Simulation summary

Crystal & System & Theory & Remark & Isotropic part of the ¹³⁹La hyperfine tensor [MHz] & Lanthanum-139 axial hyperfine parameter b (with A∥ = a + 2b) [MHz] \\
\hline
hexagonal lanthanum(III) oxide & Ge$_{La}$–N$_{O}$ center, charge +3, spin 1/2, on the O site with 4 La at a mean 2.39 Å, about C1 symmetry, nucleus: La with 7 O at 2.30 to 2.82 Å, 3.64 Å from the atom with the most spin & r2SCAN on HSE06 geometries & the isotropic part lacks core polarization & 10.3 & 4.12 \\